Calculated properties

Q: What does PBE give for In2AlGaO6 (R3) (-2% (0001) biaxial strain)?
A: The conduction-band effective mass is 0.23 m₀.

Task: estimate the optB86b-vdW result for MgB2H8 (P42nm) (-1% biaxial strain in the (100) plane).
Answer: conduction-band effective mass 0.61 m₀

Q: What does PBE+D3(BJ) give for MgInAlO4 (R3m) (+1% [1-100] uniaxial strain)?
A: The conduction-band effective mass is 0.30 m₀.

Q: What does PW91 give for Ba2TiPbO6 (P4/mmm)?
A: The conduction-band effective mass is 0.29 m₀.

Q: What does PBEsol give for MgPbS2 (Pmmn)?
A: The conduction-band effective mass is 0.27 m₀.

Q: What does LDA give for B4N3As (P-6m2) (at the lattice parameters of B4N3P)?
A: The conduction-band effective mass is 0.10 m₀.

Q: What does PBEsol give for CHfSiO6 (P1) (+2% (100) biaxial strain) (remark: doubtful)?
A: The conduction-band effective mass is 1.93 m₀.

Task: estimate the PBEsol result for LaYIn2O6 (P3m1) (at 6 GPa).
Answer: conduction-band effective mass 0.33 m₀